Q: What does r2SCAN meta-GGA give for In3SnGeBiAs2 (R3m)?
A: The net spin moment is 0.00 μB/atom.

Task: estimate the r2SCAN meta-GGA result for ClF5 (I4).
Answer: ΔH_f -0.66 eV atom⁻¹

Task: estimate the r²SCAN+U result for strontium cobalt palladium oxide (Sr2CoPdO4) (Pm).
Answer: ΔH_f -1.98 eV atom⁻¹

Task: estimate the G0W0 from HSE06 result for potassium bismuth cadmium oxide (K3BiCd2O6) (C2/m).
Answer: lowest direct HSE06+G0W0 bandgap 3.61 eV and difference between the lowest direct and fundamental band gaps (E_dir − E_g) from G₀W₀ on top of HSE06 0.14 eV